CaMg2Al2N4 (space group Cm), point defect Vac_Al^× (site 2 of 2), 27-atom cell
functional: mTASK
net spin moment of the cell: 3 μB
largest spin moment on one atom: 0.579 μB

SnSi2N4 (space group Cc), point defect Vac_Sn^×, 28-atom cell
functional: SOGGA11
net spin moment of the cell: 4 μB
largest spin moment on one atom: 0.589 μB

FePtCu2 (space group I-4m2), neutral Pt-on-Cu antisite (site 1 of 2), 32-atom cell
functional: r2SCAN+rVV10
remark: doubtful
net spin moment of the cell: 29.33 μB

SnGe3O8 (space group C2), Ga substituting for Ge (site 2 of 2), 1 in 6
functional: r2SCAN
net spin moment of the cell: 1 μB
largest spin moment on one atom: 0.211 μB

VSnS2Se2 (space group Cm), point defect I_Se (next to 1 Sn and 2 V), 1 in 12
functional: HSE06+D3(BJ)
net spin moment of the cell: 7 μB
largest spin moment on one atom: 1.684 μB

delafossite LaCuO2 (space group R-3m), point defect Te_Cu, 12.5% Te
functional: PBEsol
remark: doubtful
net spin moment of the cell: 0.123 μB
largest spin moment on one atom: 0.021 μB

MgZn6S7 (space group R3m), point defect Vac_Zn^× (site 4 of 6), 42-atom cell
functional: TM
remark: doubtful: the moment doesn't fit the electron count, so bands are partly filled on this k-mesh
net spin moment of the cell: 0.979 μB
largest spin moment on one atom: 0.168 μB

CaSnAs2O8 (space group C2/m), point defect Vac_As^×, 48-atom cell
functional: PBEsol
net spin moment of the cell: 1 μB
largest spin moment on one atom: 0.306 μB

γ-Ba4Ta2O9 (space group P6_3/m), point defect Cd_Ta, 1 in 4
functional: BEEF-vdW
net spin moment of the cell: 3 μB
largest spin moment on one atom: 0.497 μB

α-Cs2CdI4, point defect Vac_I^× (5-fold site), 28-atom cell
functional: HSE06
remark: doubtful
net spin moment of the cell: 1 μB

Mg4SeTe3 (space group R3m), point defect Bi_Se, 1 in 4
functional: AM05
net spin moment of the cell: 1 μB
largest spin moment on one atom: 0.530 μB

hexagonal InGaO3, substitutional vanadium impurity at the gallium site, 1 in 6
functional: MS1
net spin moment of the cell: 2 μB
largest spin moment on one atom: 1.827 μB

ZrVO4 (space group C2/m), point defect F_O (site 2 of 4), 12.5% F
functional: PBEsol
net spin moment of the cell: 3 μB
largest spin moment on one atom: 1.443 μB

MgMnIn4S8 (space group R3m), point defect P_S (next to 3 In and 1 Mg), 1 in 16
functional: r2SCAN
remark: not the ground state
net spin moment of the cell: 9.001 μB
largest spin moment on one atom: 4.325 μB

LiAgCl2 (space group I-42d), point defect Vac_Li^×, 32-atom cell
functional: PBEsol
net spin moment of the cell: 0.936 μB
largest spin moment on one atom: 0.105 μB

tetradymite-type Sb2SeTe2 (space group R-3m), point defect Fe_Sb, 1 in 14
functional: r2SCAN
net spin moment of the cell: 5 μB
largest spin moment on one atom: 3.695 μB

MnZnTi2O6 (space group R3), neutral Zn vacancy, 40-atom cell
functional: PBEsol
net spin moment of the cell: 18 μB
largest spin moment on one atom: 3.940 μB

MnWN2 (space group P6_3/mmc), point defect Sn_W, 1 in 8
functional: HSE03
remark: doubtful: the cells may be in different spin or electronic states, so their differences needn't come from the stated change
net spin moment of the cell: 29.83 μB
largest spin moment on one atom: 3.769 μB

chalcopyrite CuAlSe2 (space group I-42d), Nb substituting for Cu, 1 in 10
functional: TM
net spin moment of the cell: 3.927 μB
largest spin moment on one atom: 2.094 μB

TiMnTe4 (space group P-3m1), point defect Sn_Ti, 1 in 4
functional: r2SCAN+rVV10
remark: doubtful
net spin moment of the cell: 12.03 μB

ScAlO3 perovskite (space group Pnma), point defect Ge_Al, 12.5% Ge
functional: vdW-DF
net spin moment of the cell: 0.999 μB
largest spin moment on one atom: 0.306 μB

LiVN2 (space group I-42d), point defect Ti_V, 1 in 10
functional: PBEsol
remark: doubtful
net spin moment of the cell: 0.388 μB
largest spin moment on one atom: 0.021 μB

ramsdellite TiO2 (space group Pnma), In substituting for Ti, 1 in 8
functional: SOGGA11
net spin moment of the cell: 1 μB
largest spin moment on one atom: 0.458 μB

ZrV2O7 (space group Pa-3), point defect Br_O (next to 1 V), 1 in 28
functional: PBEsol
remark: doubtful: the moment doesn't fit the electron count, so bands are partly filled on this k-mesh
net spin moment of the cell: 0.869 μB
largest spin moment on one atom: 0.326 μB

Y4OsBr4 (space group C2/c), point defect Re_Os, 1 in 4
functional: vdW-DF2
remark: doubtful
net spin moment of the cell: 0.274 μB
largest spin moment on one atom: 0.017 μB

rhombohedral Sb2Te3, point defect Ni_Sb, 1 in 14
functional: rVV10
net spin moment of the cell: 1.074 μB
largest spin moment on one atom: 0.608 μB

orthorhombic MgSiN2 (space group Pna21), As substituting for Si, 1 in 8
functional: PBEsol
net spin moment of the cell: 1 μB
largest spin moment on one atom: 0.243 μB

SiO2 (space group C2), point defect Sb_Si (site 4 of 4), 25% Sb
functional: PBEsol
net spin moment of the cell: 1 μB
largest spin moment on one atom: 0.218 μB

CdZn3S2Se2 (space group Amm2), As substituting for S (next to 2 Cd and 2 Zn), 25% As
functional: mBJ
remark: doubtful
net spin moment of the cell: 1 μB

CoSb2O3Br2, Pb substituting for Sb in a sheet, 12.5% Pb
functional: PBEsol
remark: not the ground state
net spin moment of the cell: 13 μB
largest spin moment on one atom: 2.473 μB

Al6N5P (space group P31m), point defect Vac_N^× (site 2 of 2), 36-atom cell
functional: r2SCAN
net spin moment of the cell: 1 μB
largest spin moment on one atom: 0.083 μB

Ca2SnO4 (space group Pbam), substitutional vanadium impurity at the tin site, 1 in 4
functional: r2SCAN
net spin moment of the cell: 1 μB
largest spin moment on one atom: 0.848 μB